Simulation summary

orthorhombic La2TeSeHF in Imm2, #44 by PBEsol (remark: doubtful) => static permittivity 15.4
scheelite-type lead tungstate in I4_1/a, #88, starting from the I41/a structure by r2SCAN => static permittivity 23.9; vs measured: static permittivity = 21.4 (ceramic, microwave frequency)
Ga2Se3 in I41md, +2.4% biaxial strain in the (001) plane by SOGGA => static permittivity 8.9
rhombohedral ordered Mg0.75Cd0.25Te0.75S0.25 in R3m, #160 by PBEsol => static permittivity 8.7
monoclinic Sr5AsP7 in Cm, #8 by r2SCAN => static permittivity 16.8
rhombohedral Zn3InAlS6 in R3, #146 by PBEsol => static permittivity 9.2
rhombohedral ordered Mg0.8Zn0.2S0.6Se0.4 in R3m, #160, -0.5% biaxial strain parallel to (0001) by PBEsol => static permittivity 7.5
tetragonal ordered CuAl0.5Ga0.5Te2 in I-4, #82 by PBEsol+U (remark: doubtful) => static permittivity 12.1